Calculated properties

At the HSE06 level, the (10-10) ScGaAl2O6 surface (P-3m1) (5.4 Å slab) shows a theoretical band gap of 3.9 eV. At the HSEsol level, W2CoRuCu3Ni (C2/m) shows a theoretical band gap of 0.0 eV. According to HSE12s, ordered Sr0.5Ca1.5Ge (Pmc2_1) has a theoretical band gap of 0.7 eV. According to WC, LaAu2ZnAl2 (P-3m1) has a theoretical band gap of 0.0 eV. At the HSE06 level, the (11-20) surface of LaPtPdIn (P-6m2) (11.5 Å film) shows a theoretical band gap of 0.0 eV. At the PBEsol+DMFT level, the (1 1 0) VCrMnGe surface (F-43m) (6.1 Å slab) shows a theoretical band gap of 0.0 eV. According to HSE06, Ru6GaGe (P-6m2) has a theoretical band gap of 0.0 eV. According to HSE06, the (100) surface of TaNbPd (P4/nmm) (6.5 Å film) has a theoretical band gap of 0.0 eV. At the r²SCAN+rVV10 level, the (1 0 1) TiZn surface (P4/mmm) (4.5 Å slab) shows a theoretical band gap of 0.0 eV. According to mTASK, the (1 0 1) YAuBi2 surface (P4/nmm) (8.3 Å slab) has a theoretical band gap of 0.0 eV. According to HSE06, the (110) surface of CaLa2Zn (P4mm) (7.7 Å film) has a theoretical band gap of 0.0 eV. At the HISS level, MgZr4Cu (P4/mmm) shows a theoretical band gap of 0.0 eV. According to HSE06, the (1 0 0) NbGeAs surface (P4/nmm) (5.3 Å slab) has a theoretical band gap of 0.0 eV. At the r²SCAN+SOC level, the (1 1 0) Hf4NbC2N3 surface (I4mm) (9.0 Å slab) shows a theoretical band gap of 0.0 eV. According to HISS, the (0 0 1) CrNi2 surface (I4/mmm) (16.0 Å slab) has a theoretical band gap of 0.0 eV. According to r2SCAN, the (1 0 1) KGaPo2 surface (I4/mcm) (5.5 Å slab) has a theoretical band gap of 1.7 eV.